Computed values

Co2Ni3Cu2 (I4mm) / PET-OMat-S (machine-learned potential) (remark: without LO-TO splitting) / top zone-centre optical mode 279 cm^-1
WRu3Si2 (P4/mmm), neutral N interstitial, 24-atom cell, from the pure elements / HSE (remark: doubtful: it includes the strain energy of another functional's geometry) / ΔE_f -0.48 eV
Sr2PtZn7 (No. 115), neutral antisite platinum on the zinc sublattice (Pt_Zn) (site 1 of 5), 30-atom supercell, referenced to the pure elements / GGA-PBEsol / ΔE_f -0.97 eV
Ca2Mg6Y (No. 191), (10-10) slab, 7.9 Å thin film / HSE / computed energy band gap 0.00 eV
RuCo2CuAl4 (No. 166), neutral copper-site vacancy (V_Cu), 32-atom supercell, referenced to the pure elements / GGA-PBEsol / ΔE_f 0.40 eV
vacancy-ordered double perovskite rubidium hexachloroplatinate(IV), cesium atom occupying a rubidium lattice site (Cs_Rb), sublattice concentration 1/8 / HSE / computed max. energy gap near E_F 3.286 eV / computed energy separation between the highest filled and lowest empty states 3.286 eV
NbRhAs2 (No. 62), (001) slab, 12.7 Å thin film / GGA-PBEsol / E_vac − E_F 4.41 eV
ZrTiCu2Si4 (No. 99), neutral zirconium-site vacancy (V_Zr), 32-atom supercell, referenced to the pure elements / r2SCAN+rVV10+SOC (remark: doubtful: it includes the strain energy of another functional's geometry) / ΔE_f 4.86 eV
LuH2O2Cl (No. 11), neutral chlorine-site vacancy (V_Cl), 24-atom supercell / GGA-PBEsol / net spin magnetic moment per cell 0.991 μB / largest single-site spin moment (m_max) 0.048 μB
Mn4RhCo3 (No. 139), neutral cobalt-site vacancy (V_Co) (site 1 of 2), 32-atom supercell, referenced to the pure elements / GGA-PBEsol / ΔE_f 2.07 eV
LaCrAs2 (No. 166), (11-20) slab, 6.0 Å thin film / r²SCAN / computed energy band gap 0.00 eV
L12 TaCo3 (Pm-3m), Nb substituting for Co, 1 in 24 / GGA-PBEsol / substitution energy E_sub 1.36 eV